{"formula": "tetragonal terbium phosphate", "xc": "r²SCAN0", "c33 [GPa]": 400, "c44 [GPa]": 78.4, "c66 [GPa]": 16.5}
{"formula": "NaCl-type rubidium bromide", "xc": "PBE", "c33 [GPa]": 27.1, "c44 [GPa]": 4.2, "c66 [GPa]": 4.2, "experimental value": "C44 = 3.8 GPa (295 K)"}